PBE0-D3(BJ) gives the gas-phase reaction In(OiPr)3 → InH(OiPr)2 + Me2CO an absolute value of the TS imaginary frequency of 741 1/cm, a breaking C-H bond length in the transition state of 1.615 Å, a breaking In-O bond length in the transition state of 2.187 Å and a transition-state In-H bond length (bond being formed) of 1.870 Å.
PBE0-D3(BJ) gives the gas-phase reaction Ti(NEt2)4 → Ti(NHEt)(NEt2)3 + C2H4 an absolute value of the TS imaginary frequency of 956 1/cm, a breaking C-H bond length in the transition state of 1.709 Å, a breaking N-C bond length in the transition state of 1.540 Å and a transition-state N-H bond length (bond being formed) of 1.150 Å.
PBE0-D3(BJ) predicts that the gas-phase reaction GaCl2(NEt2) → GaHCl2 + EtN=CHMe has an absolute value of the TS imaginary frequency of 734 1/cm, a breaking C-H bond length in the transition state of 1.646 Å, a breaking Ga-N bond length in the transition state of 1.967 Å and a transition-state Ga-H bond length (bond being formed) of 1.698 Å.
PBE0-D3(BJ) gives the gas-phase reaction V(NiPr2)4 → VH(NiPr2)3 + iPrN=CMe2 an absolute value of the TS imaginary frequency of 329 1/cm, a breaking C-H bond length in the transition state of 1.668 Å, a breaking V-N bond length in the transition state of 2.512 Å and a transition-state V-H bond length (bond being formed) of 1.683 Å.